{"compound": "MgCd2Zn4Te7", "space_group": "R3m", "system": "neutral Mg-on-Zn antisite (site 1 of 4), 42-atom cell, from the pure elements", "method": "HSE06", "formation energy E_f [eV]": -0.9}
{"compound": "Co3GaC", "space_group": "Pm-3m", "system": "B substituting for C, 1 in 7", "method": "HSE06", "DOS within ~0.4 eV of EF [states/eV per atom]": 0.363}
{"compound": "Hf2CoNi2Si4", "space_group": "P3m1", "system": "neutral Hf vacancy (V_Hf) (next to 3 Co), supercell size: 36 atoms, reference: pure elements", "method": "r2SCAN", "formation energy E_f [eV]": 3.1}
{"compound": "ZrAu2", "space_group": "I4/mmm", "system": "Pd-for-Au substitution (Pd_Au), substitution level 1/18", "method": "r2SCAN", "DOS within ~0.4 eV of EF [states/eV per atom]": 0.472}
{"compound": "BaBiSbB2O7", "space_group": "R3", "method": "vdW-DF3-opt1", "electron band mass [m0]": 0.62}
{"compound": "Mg5Pt20Zn13Sn2", "space_group": "I4", "system": "near configuration", "method": "PET-OMat-S (machine-learned potential)", "energy change ΔE on forming the pair from isolated defects [eV]": 0.326}
{"compound": "Zr3AlN2", "space_group": "P63/mmc", "system": "O substituting for N, 1 in 12", "method": "HSE06", "DOS within ~0.4 eV of EF [states/eV per atom]": 0.291}
{"compound": "(10-10)-oriented LaPt2Ga surface", "space_group": "P63/mmc", "system": "thickness t = 15.2 Å", "method": "PBEsol", "DOS within ~0.2 eV of EF [states/eV per atom]": 0.503}
{"compound": "SrMgIrO6", "space_group": "P312", "method": "r2SCAN", "DOS within ~0.4 eV of EF [states/eV per atom]": 0.546}
{"compound": "RuRh3", "space_group": "I4/mmm", "method": "PBEsol", "DOS within ~0.2 eV of EF [states/eV per atom]": 1.149, "isotropic shear modulus μ (Hill approximation) [GPa]": 189.4, "Hill-averaged Young's modulus [GPa]": 471.8, "elastic constant C11 [GPa]": 500.7, "elastic constant C12 [GPa]": 213.5, "elastic constant C13 [GPa]": 214.2}
{"compound": "NiAs-type aluminium phosphide", "space_group": "P63/mmc", "system": "S-for-P substitution (S_P), substitution level 1/24", "method": "r2SCAN+D3(BJ)", "substitutional energy [eV]": -1.4}
{"compound": "(100)-oriented LaHf2Ir2 surface", "space_group": "I4/mmm", "system": "thickness t = 6.7 Å", "method": "vdW-DF", "E_vac − EF [eV]": 3.2}
{"compound": "(110)-oriented fcc zirconium surface", "system": "thickness t = 4.7 Å", "method": "PBEsol", "DOS within ~0.2 eV of EF [states/eV per atom]": 1.565}
{"compound": "Fe5Co4Ni", "space_group": "P4/m", "system": "(101) surface, 10.3 Å film", "method": "HSE06", "DOS within ~0.2 eV of EF [states/eV per atom]": 0.162, "electron spin polarization in an energy window around EF [%]": 46.95, "largest single-site spin moment (m_max) [μ_B]": 3.429}
{"compound": "(110)-oriented RbCl2F surface", "space_group": "P4/mmm", "system": "thickness t = 14.0 Å", "method": "r2SCAN", "calculated VBM–CBM gap [eV]": 2.7}
{"compound": "(10-10)-oriented CrPdP surface", "space_group": "P-62m", "system": "thickness t = 5.5 Å", "method": "rev-vdW-DF2+SOC", "DOS within ~0.2 eV of EF [states/eV per atom]": 0.521, "largest single-site spin moment (m_max) [μ_B]": 3.393, "maximum absolute site-resolved orbital moment m_orb [μ_B]": 0.020}
{"compound": "Ti3Ni5", "space_group": "Amm2", "method": "LDA", "remark": "doubtful: it includes the strain energy of another functional's geometry", "heat of formation [eV/atom]": -0.4}
{"compound": "CoNi2Sb", "space_group": "P4/mmm", "method": "BLYP", "DOS within ~0.4 eV of EF [states/eV per atom]": 0.879}
{"compound": "K2Li2HfSe4", "space_group": "C2/m", "system": "(010) surface, 4.0 Å film", "method": "PBEsol", "calculated VBM–CBM gap [eV]": 2.6}
{"compound": "In5S8", "space_group": "I-4m2", "system": "neutral S vacancy (V_S) (4-fold site), 26-atom supercell, S-rich conditions", "method": "PBEsol", "formation energy E_f [eV]": -0.9}
{"compound": "BaSrAg6In", "space_group": "P3m1", "method": "PBEsol+SOC", "DOS within ~0.4 eV of EF [states/eV per atom]": 0.428}
{"compound": "Li2PbGeSe4", "space_group": "I-42m", "method": "HSE06", "calculated largest spacing between adjacent energy levels near the Fermi level [eV]": 2.363, "calculated energy gap between occupied and unoccupied states [eV]": 2.363}
{"compound": "Ruddlesden-Popper Ba2ZrO4", "space_group": "I4/mmm", "system": "Si-for-O substitution (Si_O) (next to 1 Zr), substitution level 1/20", "method": "HSE06", "remark": "doubtful: it includes the strain energy of another functional's geometry", "substitutional energy [eV]": 8.8}
{"compound": "(010)-oriented BaCuBiSe3 surface", "space_group": "P21/m", "system": "thickness t = 10.4 Å", "method": "HSEsol", "remark": "doubtful: it includes the strain energy of another functional's geometry", "surface energy σ [J m-2]": 0.6}